First-principles data

## YAl3N4 (Cm, no. 8), Pd_{Al} center, an ordered alloy, on the 2a site with 4 N neighbours at a mean 1.95 Å
HSE06 results
distance from the Pd atom to its nearest neighbour, N (charge -1): 2.08 Å
displacement of the Pd atom from the lattice site (charge -1): 0.05 Å
distance from the Pd atom to its nearest neighbour, N (charge -2): 2.15 Å
displacement of the Pd atom from the lattice site (charge -2): 0.53 Å
distance from the Pd atom to its nearest neighbour, N (charge -3): 2.12 Å
displacement of the Pd atom from the lattice site (charge -3): 0.79 Å